First-principles data

1. wurtzite AlN (space group P63mc), Zr on Al's site next to a vacancy of N, charge +1, spin 1/2, about Cs symmetry, nucleus: Al with 4 N at 1.87 to 1.89 Å, 3.18 Å from the atom with the most spin, mean of 2 alike: DD-PBE0 on HSE06 geometries (remark: the isotropic part lacks core polarization) a_iso(²⁷Al) 5.94 MHz, ²⁷Al anisotropic hyperfine constant b (A∥ = a + 2b) 0.65 MHz
2. alpha-alumina, Ca_Al–V_Al, charge -3, spin 1/2, about C1 symmetry, nucleus: Al with 6 O at 1.79 to 1.99 Å, 1.79 Å from the atom with the most spin: PBEsol on HSE06 geometries (remark: the isotropic part lacks core polarization) a_iso(²⁷Al) -15.6 MHz, ²⁷Al anisotropic hyperfine constant b (A∥ = a + 2b) 1.21 MHz
3. monoclinic HfO2 (space group P21/c), Al on Hf's site next to S on O's site, charge 0, spin 1/2, on the O site with 3 Hf at a mean 2.08 Å, about C1 symmetry, nucleus: Al with 4 O at 1.76 to 2.09 Å and 1 S at 2.25 Å, part of the defect, 2.25 Å from the atom with the most spin: HSE06 (remark: this charge is never the stable one; the isotropic part lacks core polarization) a_iso(²⁷Al) -7.73 MHz, ²⁷Al anisotropic hyperfine constant b (A∥ = a + 2b) 0.87 MHz